First-principles data

Compound & Space group & Case & Method & Remark & Result \\
\hline
VZr$_2$S$_4$Te$_2$ & Cm & neutral Li interstitial defect, 27-atom host supercell & r2SCAN meta-GGA & - & density of states within about 0.4 eV of the Fermi level 0.317 states/eV per atom; spin polarisation near the Fermi level 61.12 %; net spin moment of the cell 4.999 μB; largest spin moment on one atom 1.650 μB \\
ZnHf$_2$C (10$\bar{1}$0) & P6$_3$/mmc & 14.0-Å-thick slab & DFT-LDA & doubtful: it includes the strain energy of another functional's geometry & surface energy 2.42 J/m2 \\
Ge$_4$Si$_9$C & Cm & - & r2SCAN meta-GGA & - & volume 19.1 Å³/atom \\
SrCrF4 & I4/mcm & Cl substituting for F, 1 in 16 & DFT (PBEsol) & - & net spin moment of the cell 16 μB; largest spin moment on one atom 3.180 μB \\
CdPb$_3$SSe$_3$ & Imm2 & - & HSE06 hybrid DFT & doubtful & mean electron effective mass 0.19 m_e \\
HfZnN$_2$ (11$\bar{2}$0) & R$\bar{3}$m & 8.3-Å-thick slab & HSE06 hybrid DFT & - & theoretical smallest direct gap 2.374 eV \\
V$_5$Ti (1 0 0) & Cmmm & 4.3-Å-thick slab & HSE03 & doubtful: it includes the strain energy of another functional's geometry & surface energy 2.29 J/m2 \\
PtCs$_2$H$_4$ (1 0 0) & P4$_2$/mnm & 6.1-Å-thick slab & DFT (PBEsol) & - & surface energy 0.17 J/m2 \\
Ag$_3$PdBa$_4$ & Pmm2 & - & r2SCAN meta-GGA & - & lattice constant a 4.615 Å; lattice constant b 4.888 Å; lattice constant c 12.36 Å \\
AgLaMgCa & P4mm & - & DFT (PBEsol) & - & bulk modulus 37 GPa \\
Al$_{16}$Ir$_7$Ti$_6$ & Fm$\bar{3}$m & substitutional Cd on the Al site (13-fold site), site fraction 1/16 & DFT-LDA & doubtful & density of states within about 0.4 eV of the Fermi level 0.594 states/eV per atom \\
LaLi$_3$As$_2$ & - & slab cut parallel to the (10$\bar{1}$0) plane, thickness t ≈ 11 Å & DFT (PBEsol) & - & ionization energy 3.88 eV \\
Mn2FePdNi2 & P4mm & (110) surface, 7.7 Å film & BEEF-vdW & - & net magnetic moment 2.06 μB/atom \\
Pd$_5$CrP & P4/mmm & neutral Pd vacancy defect (12-fold site), 28-atom host supercell & DFT (PBEsol) & - & mean outward shift of the defect site's first shell of neighbours -0.026 Å; largest shift of a host atom 0.045 Å \\
Al$_6$Ni$_3$Co$_2$Ru (1 0 0) & P2/m & 6.0-Å-thick slab & HSE06 hybrid DFT & doubtful & work function 4.48 eV \\
marcasite-type OsTe$_2$ & - & - & HSE06 hybrid DFT & - & theoretical smallest direct gap 1.593 eV \\